DFT results

At the r2SCAN level, Ta6AlGa (space group C2/m) (2 + 2 superlattice) shows a reflectance at 589 nm of 55.39 %, a refractive index at 589 nm of 3.553, an extinction coefficient at 589 nm of 3.336, a refractive index at 193 nm of 1.703 and an extinction coefficient at 193 nm of 2.404.
At the r2SCAN level, hexagonal As4CrMo (space group P-6m2, No. 187) ((1+1) SL) shows a reflectance at 589 nm of 45.65 %, a refractive index at 589 nm of 4.376, an extinction coefficient at 589 nm of 1.817, a refractive index at 193 nm of 1.363 and an extinction coefficient at 193 nm of 2.425.
According to PBEsol, orthorhombic Ge2HfNi2V (space group Pmm2, No. 25) ((1+1) SL) has a reflectance at 589 nm of 50.98 %, a refractive index at 589 nm of 3.749, a refractive index at 193 nm of 1.688 and an extinction coefficient at 193 nm of 2.286.
According to G0W0+BSE, LaYAl2O6 (space group P4/mmm) (2 + 2 superlattice) has a reflectance at 589 nm of 13.14 % and a refractive index at 589 nm of 2.138.
According to PBEsol, PtNi4 (space group I4/m) has a reflectance at 589 nm of 69.67 %, a refractive index at 589 nm of 2.366, an extinction coefficient at 589 nm of 4.458, a refractive index at 193 nm of 1.357 and an extinction coefficient at 193 nm of 1.854.
At the r²SCAN-L level, orthorhombic CrN (space group Pnma, No. 62) shows a reflectance at 589 nm of 56.87 %, a refractive index at 589 nm of 3.253, an extinction coefficient at 589 nm of 3.476, a refractive index at 193 nm of 2.238 and an extinction coefficient at 193 nm of 2.502. In the lab, CrN (Fm-3m) shows a refractive index of 2.466 (film, at 564 nm).
At the PBEsol level, trigonal Al2As2InN (space group P3m1, No. 156) shows a reflectance at 589 nm of 30.28 %, a refractive index at 589 nm of 3.388, an extinction coefficient at 589 nm of 0.429, a refractive index at 193 nm of 1.546 and an extinction coefficient at 193 nm of 2.480.
According to r2SCAN, orthorhombic CdSeSn (space group Cmme, No. 67) has a reflectance at 589 nm of 58.34 %, a refractive index at 589 nm of 4.290, an extinction coefficient at 589 nm of 3.633, a refractive index at 193 nm of 0.665 and an extinction coefficient at 193 nm of 1.647.
According to OFR2, cubic Co4CuNb (space group F-43m, No. 216) (remark: doubtful) has a reflectance at 589 nm of 60.92 %, a refractive index at 589 nm of 3.293, an extinction coefficient at 589 nm of 3.908, a refractive index at 193 nm of 0.822 and an extinction coefficient at 193 nm of 2.165.
According to LDA, monoclinic AsLiSSe (space group Pm, No. 6) (remark: doubtful) has a reflectance at 589 nm of 46.44 % and an extinction coefficient at 589 nm of 2.516.
According to SCAN, orthorhombic FeRuSi4 (space group Pmma, No. 51) ((2+2) SL) has a reflectance at 589 nm of 41.02 %, a refractive index at 589 nm of 3.917, an extinction coefficient at 589 nm of 1.546, a refractive index at 193 nm of 2.752 and an extinction coefficient at 193 nm of 2.815.
According to WC, cubic SnW3 (space group Pm-3n, No. 223) has a reflectance at 589 nm of 57.91 %, a refractive index at 589 nm of 4.537, an extinction coefficient at 589 nm of 3.529, a refractive index at 193 nm of 1.866 and an extinction coefficient at 193 nm of 2.337.
At the rSCAN level, rhombohedral Ag3Mg3Pt2 (space group R-3m, No. 166) ((1+1) SL) shows a reflectance at 589 nm of 61.41 %, a refractive index at 589 nm of 1.964, an extinction coefficient at 589 nm of 3.402, a refractive index at 193 nm of 1.052 and an extinction coefficient at 193 nm of 1.474.
At the WC level, V5Pd (space group P4/mmm) shows a reflectance at 589 nm of 59.83 %, a refractive index at 589 nm of 3.289, an extinction coefficient at 589 nm of 3.789, a refractive index at 193 nm of 1.008 and an extinction coefficient at 193 nm of 2.352.
According to EV93, NaNbO3 (space group P4mm) has a reflectance at 589 nm of 17.35 %, a refractive index at 589 nm of 2.428, an extinction coefficient at 589 nm of 0.000, a refractive index at 193 nm of 0.996 and an extinction coefficient at 193 nm of 1.108.
At the BEEF-vdW level, tetragonal GeO6SiSr2 (space group P4/mmm, No. 123) ((1+1) SL) shows a reflectance at 589 nm of 13.82 %, a refractive index at 589 nm of 2.163, an extinction coefficient at 589 nm of 0.189, a refractive index at 193 nm of 2.475 and an extinction coefficient at 193 nm of 0.249.